hydroxylated α-cristobalite SiO2(101) (single silanols, 4.9 OH/nm²), reaction O-H* + WCl6 → O-WCl5* + HCl (first ligand exchange), simulation cell of area 1.63 nm² by r2SCAN+rVV10 (remark: not checked against measurements) -> E_ads before reaction (negative = bound) -0.53 eV, overall reaction energy ΔE (isolated reactants → isolated products) -0.64 eV, E(adsorbed products before desorption) − E(separated reactants) -0.87 eV, ΔE_des (gaseous product) 0.24 eV